DFT results

Within DFT-HSE06, substitutional nitrogen (NSi) in diamond cubic Si (space group Fd-3m, cubic) (defect charge -1, N relaxes away from the ideal site) (remark: from a small supercell, whose images affect the defect strongly) is found to have a distance from N to Si (the 3 nearest Si among the neighbors of N and of its starting site) of 1.83 Å, a stretching force constant between N and Si (the 3 nearest Si among the neighbors of N and of its starting site) of 9.3 eV/Å², a distance from N to Si (the 4th nearest Si among the neighbors of N and of its starting site) of 3.05 Å and a stretching force constant between N and Si (the 4th nearest Si among the neighbors of N and of its starting site) of 1.9 eV/Å².
N on C's site in 4H-SiC (space group P63mc) (4H polytype, hexagonal (h) C site, charge +1) was studied in DFT-HSE06, where its distance from N to Si (the 4 nearest Si) equals 1.90 Å and its stretching force constant between N and Si (the 4 nearest Si) equals 4.3 eV/Å².